crystal	space group	method	result
Nb5CrRu4	P4/mmm	DFT (r2SCAN)	average Bader volume per Nb atom 13.8 Å3; average Bader volume per Cr atom 13.2 Å3; average Bader volume per Ru atom 18.5 Å3
C14H12Br2O2	P-1	r2SCAN+rVV10	average Bader volume per C atom 9.4 Å3; average Bader volume per H atom 6.4 Å3; average Bader volume per O atom 15.1 Å3; average Bader volume per Br atom 34.5 Å3
Cs3Tl2Br7	I4/mmm	r2SCAN+rVV10	average Bader volume per Cs atom 41.7 Å3; average Bader volume per Tl atom 22.6 Å3; average Bader volume per Br atom 41.3 Å3
CsBaNpO4	I4mm	r2SCAN+U	average Bader volume per Cs atom 32.6 Å3; average Bader volume per Ba atom 27.2 Å3; average Bader volume per Np atom 15.0 Å3; average Bader volume per O atom 15.7 Å3
bcc potassium	-	DFT (r2SCAN)	average Bader volume per K atom 65.2 Å3
Sr2Au3	Cmcm	DFT (r2SCAN)	average Bader volume per Sr atom 20.0 Å3; average Bader volume per Au atom 32.3 Å3
La3AgGeS7	P6_3	DFT (r2SCAN)	average Bader volume per Ag atom 18.0 Å3; average Bader volume per La atom 20.9 Å3; average Bader volume per Ge atom 12.0 Å3; average Bader volume per S atom 26.8 Å3
FeGaAl	I4mm	DFT (r2SCAN)	average Bader volume per Fe atom 16.3 Å3; average Bader volume per Ga atom 15.4 Å3; average Bader volume per Al atom 7.1 Å3
LaScIn2	P4/mmm	DFT (r2SCAN)	average Bader volume per La atom 26.0 Å3; average Bader volume per Sc atom 13.8 Å3; average Bader volume per In atom 33.0 Å3
Y3Ni3Ga8	C2/m	DFT (r2SCAN)	average Bader volume per Y atom 15.1 Å3; average Bader volume per Ni atom 16.1 Å3; average Bader volume per Ga atom 17.8 Å3
RbFeCr2O8	Pnma	r2SCAN+U	average Bader volume per Rb atom 25.8 Å3; average Bader volume per Fe atom 7.4 Å3; average Bader volume per Cr atom 7.2 Å3; average Bader volume per O atom 15.9 Å3
SrMgPt2Sn	I-4m2	DFT (r2SCAN)	average Bader volume per Sr atom 18.8 Å3; average Bader volume per Mg atom 6.3 Å3; average Bader volume per Pt atom 31.4 Å3; average Bader volume per Sn atom 23.2 Å3
NaTlSn2I6	R3	r2SCAN+rVV10	average Bader volume per Na atom 10.5 Å3; average Bader volume per Tl atom 33.7 Å3; average Bader volume per Sn atom 25.2 Å3; average Bader volume per I atom 52.2 Å3
LiBa3SbO6	R-3c	DFT (r2SCAN)	average Bader volume per Li atom 3.7 Å3; average Bader volume per Ba atom 23.6 Å3; average Bader volume per Sb atom 9.0 Å3; average Bader volume per O atom 15.6 Å3
Ba5LaSe6	C2/m	r2SCAN+rVV10	average Bader volume per Ba atom 28.4 Å3; average Bader volume per La atom 23.8 Å3; average Bader volume per Se atom 40.9 Å3
TlNpPuO6	C2/m	r2SCAN+U	average Bader volume per Tl atom 36.6 Å3; average Bader volume per Np atom 14.4 Å3; average Bader volume per Pu atom 15.0 Å3; average Bader volume per O atom 16.5 Å3